{"compound": "amorphous ternary oxide containing indium and zinc in a mole ratio of 1 to 2", "system": "O atom (bonded to 1 In and 3 Zn; 3.95 Å from the defect) at interstitial H (charge -1; as a hydroxyl; nearest metals Zn at 2.7 Å, In at 2.7 Å, Zn at 2.8 Å, Zn at 3.1 Å and Zn at 3.1 Å)", "method": "r2SCAN", "remark": "such values missed their lab check; a learned potential made the glass; it may ionize in a larger cell; metals trap two of the electrons, and in HSE06 such forms are almost never as stable as charge +1; includes a lasting rearrangement of the glass", "quadrupole coupling C_Q of ¹⁷O [MHz]": -1.94, "field-gradient asymmetry η": 0.58}
{"compound": "clean Si-Co-Si trilayer-terminated CoSi2(111)", "system": "C atom (bonded to 3 H and N; one of 6 alike) of intact adsorbed HfCp(NMe2)3, surface concentration Γ = 0.91 nm⁻²", "method": "RPBE ΔSCF on r²SCAN+rVV10 geometries", "remark": "not checked against measurements; partly dissociated, with a bond stretched by over 18%", "core-level C 1s binding-energy shift (relative to C bonded to 3 H and N in gaseous HfCp(NMe2)3, after adding the adsorbate-free surface's work function) [eV]": -0.29}
{"compound": "Si–N bond cleavage by aqueous H2F3⁻ in the silicon nitride cluster model Si(OH)3-NHSi(OH)3", "system": "associative alternative to the lowest reaction path identified, at 1 M etchant with 3 more explicit waters", "method": "ωB97M-V/C-PCM//B3LYP-D4", "remark": "this method missed its lab check; ωB97M-V's Si-N barriers are far below those from measured etch rates", "Gibbs energy barrier at 25 °C (largest rise from the reactants or any minimum reached first) [kJ/mol]": 46.9}
{"compound": "amorphous In-Ga-Zn-O (In:Ga:Zn = 3:2:1)", "system": "O atom (neighbours Ga at 1.82 Å (which has 4 O), In at 2.11 Å (5 O), In at 2.12 Å (6 O); 2.75 Å from the defect) at an O vacancy (charge +2; the missing O was bonded to 1 In and 2 Ga; nearest metals In at 2.2 Å, Ga at 2.4 Å, Ga at 3.2 Å, In at 3.7 Å and Ga at 3.8 Å)", "method": "HSE06 on r²SCAN geometries", "remark": "such values missed their lab check; a learned potential made the glass; the sign means little, as η is near 1", "quadrupole coupling C_Q of ¹⁷O [MHz]": -3.53, "field-gradient asymmetry η": 0.97}
{"compound": "HCO* dissociating to CH* + O* on Al/Cu-terminated η2-CuAl(001) (b < c < a)", "method": "RPBE//rev-vdW-DF2", "remark": "not checked against measurements", "reaction energy (each species adsorbed separately) [eV]": -0.84}
{"compound": "ligand-exchange pathway from Al(CH3)2Cl + SiH(CH3)3 to AlH(CH3)2 + SiCl(CH3)3 in the gas phase", "method": "ωB97X-D3(BJ)", "reaction entropy at 298 K and 1 bar [J/(mol K)]": -1.1, "zero-point contribution to the reaction enthalpy [kJ/mol]": -4.9}
{"compound": "α-Al2O3(0001) bearing 15.3 bridging OH per nm² (hydroxylated)", "system": "reaction O-GaMe2* + H2O → O-GaMe(OH)* + CH4 (co-reactant's ligand exchange; following O-H* + GaMe3 → O-GaMe2* + CH4; the grafted Ga is bonded to one O and one OH of the surface), A_cell = 1.37 nm²", "method": "rev-vdW-DF2//r²SCAN+rVV10", "remark": "not checked against measurements; includes a rearrangement of the surface", "adsorption energy before reaction (negative if bound) [eV]": -0.68}
{"compound": "NiCl2(10-14) carrying one additional NiCl2 formula unit", "system": "reaction Ni* + en(g) → Ni(en)* (en = ethylenediamine) at the added Ni atom (originally bonded to 4 Cl), 1.44 nm² slab cell", "method": "HSE06-D3(BJ)//r²SCAN+rVV10", "remark": "not checked against measurements", "reaction energy of the ligand's uptake [eV]": -2.80}